1. Co2Pt3 (space group C2/m): r²SCAN (remark: doubtful: it includes the strain energy of another functional's geometry) enthalpy of formation -0.10 eV/atom
2. AlCu6Pt (space group P-6m2): r2SCAN-L (remark: doubtful: it includes the strain energy of another functional's geometry) enthalpy of formation -0.14 eV/atom
3. ordered Hf0.25Zr0.75O2 (space group P-4m2): LAK (remark: doubtful: it includes the strain energy of another functional's geometry) enthalpy of formation -3.81 eV/atom
4. AlIn5P4Sb2 (space group Cm): r²SCAN enthalpy of formation -0.32 eV/atom
5. TaNi4Al3 (space group P4/mmm): GGA-PBEsol enthalpy of formation -0.56 eV/atom
6. Al4Pt2W (space group R-3m): vdW-DF2 (remark: doubtful: it includes the strain energy of another functional's geometry) enthalpy of formation -0.57 eV/atom
7. Ge2Nb2W (space group P4/mbm): PET-OMat-S (machine-learned potential) enthalpy of formation -0.18 eV/atom
8. Ni2PtAl3 (space group P3m1): r2SCAN+rVV10 enthalpy of formation -0.36 eV/atom
9. Ge2O7Pb3 (space group R-3c): SevenNet-0 (machine-learned potential) enthalpy of formation -1.49 eV/atom
10. Ag2Ca3Sb4Sn2 (space group P-3m1): HSE (remark: doubtful: it includes the strain energy of another functional's geometry) enthalpy of formation -0.56 eV/atom
11. Mn2MoS2Se4 (space group P3m1): vdW-DF-cx (remark: doubtful: it includes the strain energy of another functional's geometry) enthalpy of formation -0.59 eV/atom
12. AuCuHfIn (space group F-43m): SevenNet-0 (machine-learned potential) enthalpy of formation -0.29 eV/atom
13. Hf6N6S2Te (space group P-31m): AM05 enthalpy of formation -1.80 eV/atom
14. CPb5Si10 (space group P3m1): vdW-DF2 (remark: doubtful: it includes the strain energy of another functional's geometry) enthalpy of formation 0.46 eV/atom
15. Pt2Si3Ti3V (space group P3m1): MACE-MPA-0 (machine-learned potential) enthalpy of formation -0.23 eV/atom
16. In3BP2Sb2 (space group Pm): SevenNet-l3i5 (machine-learned potential) enthalpy of formation 0.04 eV/atom
17. AgCu3Mo2Ni2 (space group P4mm): GGA-PBEsol enthalpy of formation 0.10 eV/atom
18. NbSbTi (space group P4/nmm): GGA-PBEsol enthalpy of formation -0.36 eV/atom
19. NbO4Y (space group P-4m2): GGA-PBEsol enthalpy of formation -3.06 eV/atom
20. FeHf2Ni9 (space group P4/mmm): HSE enthalpy of formation -0.36 eV/atom
21. Ga4P3Bi (space group I-42m): DFT-LDA enthalpy of formation -0.23 eV/atom
22. MnZr2 (space group I4/mmm): RPA@PBEsol (remark: doubtful: it includes the strain energy of another functional's geometry) enthalpy of formation -0.01 eV/atom
23. C20H13Br2P (space group P-1): PET-OMat-S+D3(BJ) (machine-learned potential) enthalpy of formation 0.01 eV/atom
24. CoNiP (space group P4/nmm): MACE-MPA-0 (machine-learned potential) enthalpy of formation -0.45 eV/atom